the gas-phase dissociative ionization e⁻ + SiH3(NEtMe) → SiH2(NEtMe) + H⁺ + 2 e⁻
functional: PBE0-D3(BJ)//ωB97X-D3(BJ)
remark: not checked against measurements
0 K thermochemical limit for the reaction: 17.20 eV

theta-Al2O3 (-201) slab model (space group C2/m, 8 cation layers, no substrate), hkl relative to a 11.8 Å × 2.9 Å × 5.6 Å cell, unpassivated
functional: one-shot HSE06 on r2SCAN+rVV10 orbitals and geometries
remark: this method missed its lab check; the k-mesh can miss a band edge
ionization energy from the bulk VBM averaged over both surfaces: 9.14 eV

zincblende BP in F-43m, As_B, charge state +1, 1 unpaired electron, free-carrier scattering neglected, defect concentration 1 × 10²⁰ cm⁻³
functional: r2SCAN + T-matrix and Boltzmann transport
remark: this method missed its lab check on dopants that give free carriers; leaves out scattering by the defect's spin or reorientation
200 K lattice thermal conductivity: 221 W/(m K)
400 K lattice thermal conductivity: 114 W/(m K)
600 K lattice thermal conductivity: 83.3 W/(m K)

MgCuSn in F-43m, r2SCAN structure
functional: HSE06 + Boltzmann transport with a constant mean free path
remark: the same calculation in r2SCAN missed its lab check
ordinary Hall coefficient R0 in the weak-field limit at 295 K (negative for electron-like carriers): 1.91 ×10⁻¹⁰ m³/C